- fluorinated monoclinic HfO2(-111), with 18.3 F per nm², surface Hf atom (bonded to 4 F and 4 O; 2.2 Å below the adsorbate-free surface's top heavy atom) beside intact adsorbed ZnEt2, coverage 0.76 per nm²: r2SCAN ΔSCF on r2SCAN+rVV10 geometries (remark: its lab check passed, but had no case like this; the surface is metastable, as it has a lower form; a bond of the surface opens; less sure for a transition metal in a compound) initial-state contribution to the Hf 4f7/2 core-level shift relative to the substrate peak 0.67 eV
- clean hexagonal La2O3(0001), Hf atom (bonded to 3 N and 5 C, and to O of the surface) of intact adsorbed HfCp(NMe2)3, θ = 0.83 nm⁻²: r2SCAN ΔSCF on r2SCAN+rVV10 geometries (remark: not checked against measurements; less sure for a transition metal in a compound) initial-state part of the Hf 4f7/2 shift (relative to Hf bonded to 3 N and 5 C in gaseous HfCp(NMe2)3) 1.06 eV